Computed values

tetragonal Sn2CuMgSb4 (#82) was studied in DFT-r2SCAN, where its density ρ equals 5.260 g/cm³, its mean NN distance equals 2.685 Å, its unit-cell parameter a equals 6.372 Å, its lattice parameter c equals 37.90 Å and its mean distance between the copper site and the 4 closest atoms equals 2.552 Å.
Within DFT-PBEsol, cubic Ta2NdNaO6 (#225) is found to have a density ρ of 8.219 g/cm³, a mean NN distance of 2.156 Å, a unit-cell parameter a of 7.964 Å and a mean distance between the neodymium site and the 12 closest atoms of 2.816 Å.